Simulation summary

GGA-PBEsol gives orthorhombic SrCo2Ga5 (Immm, orthorhombic) a minimum optical phonon frequency ω_min at the Γ point (imaginary modes negative) of 48.52 1/cm.